First-principles data

Crystal	System	Functional	Remark	⁶⁷Zn quadrupole coupling constant (C_Q) [MHz]
amorphous indium-zinc oxide (1:3 In:Zn)	Zn atom (bonded to 3 O and 1 H; to 4 O without the defect; 1.70 Å from the defect) at an O vacancy holding two H (charge +2; as one H on metal and a hydroxyl; the missing O was bonded to 1 In and 3 Zn; nearest metals Zn at 1.9 Å, Zn at 1.9 Å, In at 2.4 Å, Zn at 2.5 Å and Zn at 3.0 Å)	HSE06 on r²SCAN geometries	such values missed their lab check; a learned potential made the glass	-12.6